DFT results

At the hybrid DFT (HSE06) level, cubic Ag3TlZrS4 (No. 215) (remark: doubtful) shows a mean electron mass of 0.64 m_e.

According to DFT (PBEsol), tetragonal Mg2Zn2SeTe3 (No. 115) has a mean electron mass of 0.14 m_e.